Calculated properties

Calculations on Al3Mg2Rh (R-3m, #166) with vdW-DF-cx yield a formation enthalpy of -0.39 eV atom⁻¹.

Calculations on KBC (P63/mmc) with PET-MAD-S 1.6 (machine-learned potential) yield a formation enthalpy of 0.08 eV atom⁻¹.

With DFT (PBEsol), we obtain for AgGeNS (C2/c, #15) a formation enthalpy of 0.17 eV atom⁻¹.

With DFT (PBEsol), we obtain for SnZnZr6 (P-6m2, #187) a formation enthalpy of -0.28 eV atom⁻¹.

Calculations on CrCu2Pd (P4/mmm, #123) with r2SCAN+rVV10 yield a formation enthalpy of 0.00 eV atom⁻¹.

Calculations on BaGa3Mg (I-4m2, #119) with AM05 yield a formation enthalpy of -0.40 eV atom⁻¹.

With optB86b-vdW, we obtain for In3S3Sb (Cm, #8) (remark: doubtful: it includes the strain energy of another functional's geometry) a formation enthalpy of -0.40 eV atom⁻¹.

With SCAN, we obtain for Ca2AuN (R3m) (remark: doubtful: it includes the strain energy of another functional's geometry) a formation enthalpy of -0.94 eV atom⁻¹.

Calculations on Nb4Mo3Pt (Pmmm) with DFT (PBEsol) yield a formation enthalpy of -0.23 eV atom⁻¹.

Calculations on AuCo4Sc (F-43m, #216) with SevenNet-l3i5 (machine-learned potential) yield a formation enthalpy of -0.21 eV atom⁻¹.

Calculations on KNaSb2Zn2 (P-3m1, #164) with r2SCAN meta-GGA yield a formation enthalpy of -0.47 eV atom⁻¹.

With DFT (PBEsol), we obtain for InNa2S3ScSe (Pm, #6) a formation enthalpy of -1.29 eV atom⁻¹.